Simulation summary

[r²SCAN] ScAl [#221], isolated 1.19 nm thick (110) slab, 5-layer slab: relaxed interlayer spacing d_1,2 (layers numbered from the top) = 2.414 Å, relaxed interlayer spacing d_2,3 (layers numbered from the top) = 2.408 Å, relaxed interlayer spacing d_3,4 (layers numbered from the top) = 2.408 Å
[DD-PBE0 on HSE06 geometries] monoclinic HfO2, Ti incorporated on the Hf sublattice complexed with N incorporated on the O sublattice (TiHf–NO), charge 0, spin 1/2, on the O site with 3 Hf at a mean 2.08 Å, about C1 symmetry, nucleus: O with 3 Hf at 2.02 to 2.16 Å, 2.81 Å from the atom with the most spin (remark: this charge is never the stable one): a_iso(¹⁷O) = -9.15 MHz, ¹⁷O anisotropic hfi parameter (A∥ − a)/2 = -4.79 MHz, ¹⁷O CQ = 0.88 MHz, Voronoi spin population of the atom = 0.028 electrons
[r²SCAN] amorphous indium gallium zinc oxide with an atomic ratio of In:Ga:Zn = 3:2:1, Ga atom (neighbours O at 1.83, 1.83, 1.86 and 1.92 Å; nearest metal Zn at 2.90 Å; 2.47 Å from the defect) at interstitial H (charge +1; as a hydroxyl; nearest metals Ga at 2.5 Å, In at 2.6 Å, Ga at 2.6 Å, In at 2.7 Å and In at 2.8 Å) (remark: not checked against measurements; a learned potential made the glass; without the cell's charged background, about 0.2 eV higher per unit of positive charge; with the core hole its sign may differ): initial-state ΔBE(Ga 1s) vs. the Ga mean in the defect-free film = -0.11 eV, initial-state Ga 1s core-level shift (CLS) from the same atom's binding energy in the pristine structure = 0.42 eV
[r²SCAN] La-substituted polar orthorhombic HfO2 with La on 12.5% of cation sites and 3.12% of the O sites vacant to compensate it, in-plane lattice fixed to the polar phase's (001) plane at -2% biaxial strain, most stable orientation of this phase, one Hf28La4O62 special quasirandom structure (remark: not checked against measurements): pseudocubic lattice parameter, shortest axis = 5.005 Å, intermediate edge length of the pseudocubic cell = 5.184 Å, longest pseudocubic lattice constant = 5.331 Å
[r²SCAN+rVV10] OH-terminated α-cristobalite SiO2(101) bearing 4.9 single Si–OH groups per square nanometer, V atom (in C3H8O2V; bonded to 2 O and H, and to O of the surface) of the adsorbed product of the step O-VO(OiPr)2* → O-VHO(OiPr)* + Me2C=O (earlier: VO(OiPr)3 binds at O-H and loses OiPr as iPrOH), 0.61 nm⁻² coverage (remark: the product may have lower forms): minimum bond distance r_min(V–O) = 1.57 Å, longest V–O bond = 1.75 Å, V–H bond length = 1.62 Å, adsorbate–surface V–O bond length = 1.77 Å, vertical distance above the highest heavy atom of the adsorbate-free surface = 1.3 Å
[r²SCAN+rVV10] AlN(0001) surface precovered with 3/4 ML NH2 and 1/4 ML NH3 atop Al, with 2.0 HCl per nm² then adsorbed, in-plane supercell area: 1.00 nm2 (remark: a rebuilt layer, which a real surface needn't reach; the polar slab has an unscreened field): initial mean Bader charge on lifted surface Al with 1 bonds to added Cl = 2.50 e, mean net Bader charge after modification, lifted surface Al atoms bonded to 1 added Cl atoms = 2.52 e
[HSE06 ΔSCF on r²SCAN+rVV10 geometries] Si(100)-(2×1), with one NH2 and one H on each dimer, and every NH2 on the same side of the row, F atom (in CHF2; bonded to C; accepting an H bond from N; one of 2 alike) of reacted CF2 (turned into CHF2 (with H from the slab, on N)), coverage 0.85 per nm² (remark: other products may be lower): F 1s core-level binding energy (CLBE, from the surface's pre-adsorption vacuum level, aligned to one measured peak) = 691.03 eV
[DD-PBE0] fluorine incorporated in place of oxygen in an amorphous Ga-Zn-O network (Ga-to-Zn ratio of 5 to 1), O position with first-shell Ga at 1.84, 1.86 Å and Zn at 2.03 Å in the undefected host, EF at the CB minimum, (1/2)F2 and (1/2)O2 as energy references (remark: a learned potential made the glass; not checked against measurements; one site in one model; the ion has left its site, so it's more like an interstitial near a neutral vacancy): E_form, charge state -1 = -0.55 eV